Computed values

Within DFT (PBEsol), TaPd2Al [P4/mmm] (-1% biaxial strain in the (001) plane) is found to have an average volume per atom of 14.8 Å^3/atom.

Within MACE-MPA-0 (machine-learned potential), Nb4Pd [C2/m] is found to have a polycrystalline shear modulus in the Voigt-Reuss-Hill approximation of 51.57 GPa, an aggregate Young's modulus Y (VRH) of 142.0 GPa, a νH of 0.377, a polycrystalline longitudinal elastic wave velocity vl of 5.369 km s⁻¹, a transverse acoustic velocity vT in polycrystalline form of 2.390 km s⁻¹ and a Debye temperature from elastic wave velocities of 308.7 K.

Within DFT (PBEsol), V5RuGa2 [P-4m2] (remark: doubtful) is found to have a resistivity ρ at 300 K of 145.9 uOhm cm.

Within SevenNet-0 (machine-learned potential), ScMo5 [C2/m] (+0.75% (001) biaxial strain) is found to have a strain energy per atom of 0.621 meV per atom and an average in-plane stress (σxx + σyy)/2 (tensile > 0) of 0.827 GPa.